Compound; Case; Method; Remark; Binding energy to a neighbouring W vacancy (positive if they attract) [eV]; Barrier to hop into a neighbouring W vacancy [eV]; Activation energy of the vacancy hop relative to W's own (barrier difference less binding) [eV]
Mo atom occupying an W site in amorphous W₃₉Si₂₃N₃₈; site-averaged; DFT (r2SCAN); "not checked against measurements; a learned potential made the glass; sites were chosen for an easy hop of the host's atom"; -0.05; 1.30; -0.11